Computed values

We ran GGA-PBEsol on tin substituting for aluminum (Sn_Al) in TiCo2Al2 in I4/mmm (1/10 substitution) and found that its density of states within about 0.4 eV of the Fermi energy is 0.937 states/eV per atom, its spin polarization near the Fermi level is -29.65 %, its net spin magnetization integrated over the cell is 13.21 μ_B and its maximum site-projected spin moment is 1.349 μ_B.
When the (010) surface plane of Ta5Rh in Cmmm (20.3 Å thick film) is calculated with HSE, the calculated VBM–CBM gap is 0.00 eV.